Calculations on an O vacancy with added 2 H near the interface of La-doped HfO2/SiO2 on Si(001) (0.2 Å into the amorphous HfO2 from interface 2, the first interface of SiO2 with HfO2) with HSE06 (remark: one site in one model; the passivant doesn't stay bonded at the defect; its depth differs with its charge; this method missed its lab check) yield a Fermi contact coupling of 139La at the atom carrying the most spin, charge state +3 of 217.9 MHz.